Simulation summary

formula	system	theory	remark	result
bare α-Al2O3(0001)	surface Al atom (bonded to 3 O, and to O of the adsorbate; 0.2 Å above the adsorbate-free surface's top heavy atom) beside reacted SiMe3(OMe) (split into C3H9OSi (on Al and O) and CH3 (on Al)), coverage 0.73 per nm²	PBEsol ΔSCF on r²SCAN+rVV10 geometries	its lab check passed, but had no case like this; other products may be lower	Al 2p3/2 BE shift from the substrate signal -0.07 eV
bare RuAl(110)	surface Al atom (bonded to 8 Ru and 6 Al; 2.1 Å below the surface's top heavy atom; one of 8 alike)	r²SCAN ΔSCF on r²SCAN+rVV10 geometries	its lab check passed, but had no case like this	Al 2p3/2 BE shift from the substrate signal 0.06 eV; ΔBE_initial(Al 2p3/2) vs. substrate peak 0.04 eV; final-state contribution to the Al 2p3/2 core-level shift relative to the substrate peak 0.02 eV